Simulation summary

amorphous InGaZnO4 (a-InGaZnO4), O atom (bonded to 1 In, 1 Ga and 1 Zn; 2.33 Å from the defect) at interstitial H (charge +1; as a hydroxyl; nearest metals Ga at 2.4 Å, Zn at 2.4 Å, Zn at 2.5 Å, Zn at 2.8 Å and Ga at 2.9 Å)
functional: DFT (r2SCAN)
remark: such values missed their lab check; a learned potential made the glass
quadrupole coupling C_Q of ¹⁷O: 4.96 MHz
field-gradient asymmetry η: 0.50

In-Ga-Zn oxide (amorphous, 5:1:3 metal atomic ratio), O atom (bonded to 4 In; 2.87 Å from the defect) at interstitial H (charge -1; as H on metal; nearest metals Zn at 1.6 Å, Zn at 1.7 Å, Zn at 2.9 Å, In at 2.9 Å and Ga at 3.0 Å)
functional: LAK on r²SCAN geometries
remark: such values missed their lab check; a learned potential made the glass; usually not the lowest form at this charge; the sign means little, as η is near 1
quadrupole coupling C_Q of ¹⁷O: -1.35 MHz

non-crystalline In-Ga oxide of metal composition In:Ga = 1:1, O atom (bonded to 3 In; 1.68 Å from the defect) at interstitial H (charge -1; as a hydroxyl; nearest metals Ga at 2.3 Å, In at 2.5 Å, In at 2.8 Å, In at 3.1 Å and In at 3.4 Å)
functional: DFT (r2SCAN)
remark: such values missed their lab check; a learned potential made the glass; metals trap two of the electrons, and in HSE06 such forms are almost never as stable as charge +1; includes a lasting rearrangement of the glass
quadrupole coupling C_Q of ¹⁷O: 3.26 MHz
field-gradient asymmetry η: 0.19

In-Ga-Zn oxide (amorphous, 1:3:2 metal atomic ratio), O atom (bonded to 2 Ga and 1 Zn at 1.82 to 2.00 Å) (the higher in coupling of 2 such), melt-quench model no. 7, without defects
functional: r²SCAN with semicore states
remark: such values missed their lab check; a learned potential made the glass
quadrupole coupling C_Q of ¹⁷O: 5.67 MHz

In-Ga-Zn oxide (amorphous, 5:1:6 metal atomic ratio), O atom (bonded to 2 In and 1 Ga; 3.51 Å from the defect) at interstitial H (charge -1; as a hydroxyl; nearest metals Zn at 2.4 Å, Ga at 2.5 Å, Zn at 2.6 Å, In at 2.8 Å and In at 3.0 Å)
functional: LAK on r²SCAN geometries
remark: such values missed their lab check; a learned potential made the glass; it may ionize in a larger cell; metals trap two of the electrons, and in HSE06 such forms are almost never as stable as charge +1
quadrupole coupling C_Q of ¹⁷O: 4.29 MHz

In-Ga-Zn oxide (amorphous, 1:2:1 metal atomic ratio), O atom (bonded to 1 In, 2 Ga and 1 Zn at 1.85 to 2.19 Å), melt-quench model no. 2, without defects
functional: DFT (r2SCAN)
remark: such values missed their lab check; a learned potential made the glass; the sign means little, as η is near 1
quadrupole coupling C_Q of ¹⁷O: 3.00 MHz
field-gradient asymmetry η: 0.99

In-Ga-Zn oxide (amorphous, 2:2:1 metal atomic ratio), O atom (bonded to 2 In and 2 Zn; 3.03 Å from the defect) at interstitial H (charge -1; as a hydroxyl; nearest metals In at 2.6 Å, In at 2.6 Å, In at 2.8 Å, Zn at 3.1 Å and In at 3.2 Å)
functional: LAK on r²SCAN geometries
remark: such values missed their lab check; a learned potential made the glass; metals trap two of the electrons, and in HSE06 such forms are almost never as stable as charge +1; includes a lasting rearrangement of the glass
quadrupole coupling C_Q of ¹⁷O: 3.12 MHz

In-Ga-Zn oxide (amorphous, 3:1:2 metal atomic ratio), O atom (bonded to 3 In and 1 Zn; 3.67 Å from the defect) at interstitial H (charge +1; as a hydroxyl; nearest metals In at 2.4 Å, In at 2.6 Å, In at 2.8 Å, In at 2.9 Å and In at 3.4 Å)
functional: DFT (r2SCAN)
remark: such values missed their lab check; a learned potential made the glass
quadrupole coupling C_Q of ¹⁷O: 1.49 MHz
field-gradient asymmetry η: 0.77

In-Ga-Zn oxide (amorphous, 2:1:2 metal atomic ratio), O atom (neighbours Ga at 1.80 Å (which has 4 O), Zn at 2.04 Å (5 O), In at 2.07 Å (6 O); 2.8 Å from the defect) at interstitial H (charge -1; as H on metal; nearest metals Zn at 1.7 Å, In at 1.8 Å, In at 2.4 Å, In at 3.1 Å and Zn at 3.6 Å)
functional: HSE06 on r²SCAN geometries
remark: such values missed their lab check; a learned potential made the glass; usually not the lowest form at this charge
quadrupole coupling C_Q of ¹⁷O: -4.37 MHz
field-gradient asymmetry η: 0.65

non-crystalline Ga-Zn oxide of metal composition Ga:Zn = 5:1, O atom (bonded to 3 Ga; 2.94 Å from the defect) at interstitial H (charge -1; as a hydroxyl; nearest metals Ga at 2.4 Å, Ga at 2.4 Å, Zn at 2.9 Å, Ga at 2.9 Å and Ga at 3.3 Å)
functional: DFT (r2SCAN)
remark: such values missed their lab check; a learned potential made the glass; metals trap two of the electrons, and in HSE06 such forms are almost never as stable as charge +1
quadrupole coupling C_Q of ¹⁷O: 6.41 MHz
field-gradient asymmetry η: 0.28

non-crystalline In-Zn oxide of metal composition In:Zn = 2:1, O atom (bonded to 3 In and 1 Zn; to 4 In and 1 Zn without the defect; 3.99 Å from the defect) at an O vacancy (charge 0; the missing O was bonded to 3 In; nearest metals In at 1.7 Å, In at 1.8 Å, In at 2.8 Å, In at 3.3 Å and In at 3.7 Å)
functional: HSE06 on r²SCAN geometries
remark: such values missed their lab check; a learned potential made the glass
quadrupole coupling C_Q of ¹⁷O: 2.60 MHz

amorphous In-Ga-Zn oxide (In:Ga:Zn = 4:1:1), O atom (bonded to 3 In; 3.82 Å from the defect) at interstitial H (charge -1; as a hydroxyl; nearest metals In at 2.4 Å, In at 2.4 Å, In at 2.5 Å, In at 2.9 Å and Ga at 3.0 Å)
functional: DFT (r2SCAN)
remark: such values missed their lab check; a learned potential made the glass; metals trap two of the electrons, and in HSE06 such forms are almost never as stable as charge +1; includes a lasting rearrangement of the glass
quadrupole coupling C_Q of ¹⁷O: 4.65 MHz
field-gradient asymmetry η: 0.69